hydroxylated monoclinic HfO2(-111) surface carrying 2.3 terminal and 2.3 bridging OH per nm², modified by Br substitution of OH at 0.8 per nm², recoil ejection of Hf from the surface, kick along the outward normal to the Hf atom, which has 6 Hf-O and 1 Hf-Br bonds to the surface and lies 2.12 Å below the highest atom, 1.31 nm² cell at 0 K, one trajectory after a recoil of 22.12 eV, the departing fragment being the kicked atoms with any ligands that hung on them, less any that have broken away
functional: r2SCAN molecular dynamics
height gained by the departing fragment at t = 11.8 fs: 0.57 Å
height gained by the departing fragment at t = 22.3 fs: 1.03 Å
height gained by the departing fragment at t = 34.3 fs: 1.51 Å
height gained by the departing fragment at t = 49.3 fs: 2.03 Å
height gained by the departing fragment at t = 67.3 fs: 2.51 Å
height gained by the departing fragment at t = 94.3 fs: 3.02 Å

α-cristobalite SiO2(101) with 4.9 single silanols per nm², then modified (added HCl: 2.5 per nm²), recoil ejection of H3O from the surface, kick along the outward normal to the group H3O as a whole, which has no covalent bonds to the surface and whose O lies 0.99 Å below the highest atom, 1.63 nm² cell at 0 K, one trajectory after a recoil of 1.678 eV, the departing fragment being the kicked atoms with any ligands that hung on them, less any that have broken away
functional: r2SCAN molecular dynamics
remark: may be off, as the trajectory didn't conserve energy well
height gained by the departing fragment at t = 13.3 fs: 0.54 Å
height gained by the departing fragment at t = 26.8 fs: 1.04 Å
height gained by the departing fragment at t = 40.48 fs: 1.51 Å
height gained by the departing fragment at t = 57.08 fs: 2.02 Å
height gained by the departing fragment at t = 76.22 fs: 2.54 Å
height gained by the departing fragment at t = 96.54 fs: 3.02 Å

(111) surface of aluminum, initially bare, with 14.5 chlorine atoms added per square nanometer, recoil ejection of Al2Cl6 from the surface, kick along the outward normal to the group Al2Cl6 as a whole, which has 1 Al-Cl bond to the surface and whose Al lies 1.21 Å below the highest atom, 0.83 nm² cell at 0 K, one trajectory after a recoil of 4.544 eV, the departing fragment being the kicked atoms with any ligands that hung on them, less any that have broken away
functional: r2SCAN molecular dynamics
remark: the fragment may still share charge with the slab where its flight was stopped
height gained by the departing fragment at t = 31.23 fs: 0.55 Å
height gained by the departing fragment at t = 62.4 fs: 1.03 Å
height gained by the departing fragment at t = 101.36 fs: 1.55 Å
height gained by the departing fragment at t = 140.32 fs: 2.04 Å
height gained by the departing fragment at t = 179.27 fs: 2.51 Å
height gained by the departing fragment at t = 222.13 fs: 3.01 Å

rearranged form of fluorinated wurtzite ZnO(10-10), with F, recoil ejection of Zn from the surface, kick along the outward normal to the Zn atom, which has 4 Zn-F and 1 Zn-O bonds to the surface and lies 1.34 Å below the highest atom, 1.34 nm² cell at 0 K, one trajectory after a recoil of 4.854 eV, the departing fragment being the kicked atoms with any ligands that hung on them, less any that have broken away
functional: r2SCAN molecular dynamics
remark: may be off, as the trajectory didn't conserve energy well
height gained by the departing fragment at t = 15.32 fs: 0.55 Å
height gained by the departing fragment at t = 33 fs: 1.06 Å
height gained by the departing fragment at t = 50.99 fs: 1.50 Å
height gained by the departing fragment at t = 74.99 fs: 2.01 Å
height gained by the departing fragment at t = 104.99 fs: 2.53 Å
height gained by the departing fragment at t = 152.99 fs: 3.03 Å

initially bare monoclinic ZrO2(-111), then modified (O replaced by 2 Cl: 5.3 per nm²), recoil ejection of ZrCl3 from the surface, kick along the outward normal to the group ZrCl3 as a whole, which has 3 Zr-Cl bonds to the surface and whose Zr lies 1.59 Å below the highest atom, 1.33 nm² cell at 0 K, one trajectory after a recoil of 2.031 eV, the departing fragment being the kicked atoms with any ligands that hung on them, less any that have broken away
functional: r2SCAN molecular dynamics
remark: may be off, as the trajectory didn't conserve energy well
height gained by the departing fragment at t = 38.04 fs: 0.50 Å
height gained by the departing fragment at t = 98.04 fs: 1.01 Å
height gained by the departing fragment at t = 257.04 fs: 1.50 Å
height gained by the departing fragment at t = 410.03 fs: 2.01 Å